Calculated properties

| compound | space group | case | method | remark | result |
|---|---|---|---|---|---|
| monoclinic YAl3N4 | Cm | Au on the Al site, ordered alloy, Wyckoff position 2a, coordinated by 4 N at an average distance of 1.96 Å | r2SCAN | this charge state isn't settled | Q_Bader(Au), q = 0 0.29 e |
| monoclinic As2Se3 | - | interstitial Au atom | r2SCAN+rVV10 | - | Q_Bader(Au), q = +3 0.21 e; Q_Bader(Au), q = +2 0.18 e; Q_Bader(Au), q = +1 -0.01 e; Q_Bader(Au), q = -1 -0.13 e |
| rhombohedral BaTiO3 | R3m | Au on Ti's site | r2SCAN | this charge state isn't settled | Q_Bader(Au), q = -1 1.24 e |
| orthorhombic Sb2S3 | - | Au on the Sb site, 4c site, 6-fold coordinated by sulfur, average site–S distance 2.84 Å | r2SCAN+rVV10 | - | Q_Bader(Au), q = +2 0.40 e; Q_Bader(Au), q = 0 0.40 e; Q_Bader(Au), q = -2 0.13 e |